Computed values

With scalar-relativistic Hartree-Fock, we obtain for the Ca–Mo pair (neutral atoms, isolated) (lowest electronic state found, head-on collision, vs. center-of-mass energy) (remark: not checked against measurements) a classical turning point at 1 eV of 2.657 angstrom, a classical turning point at 3 eV of 2.242 angstrom, a classical turning point at 10 eV of 1.723 angstrom, a classical turning point at 30 eV of 1.378 angstrom, a classical turning point at 100 eV of 1.060 angstrom and a classical turning point at 300 eV of 0.813 angstrom.
Calculations on an isolated pair of neutral Sc and Cs atoms (lowest electronic state found, head-on collision, by centre-of-mass energy) with scalar-relativistic r²SCAN (remark: not checked against measurements) yield a classical turning point at 1000 eV of 0.613 angstrom and a classical turning point at 3000 eV of 0.4264 angstrom.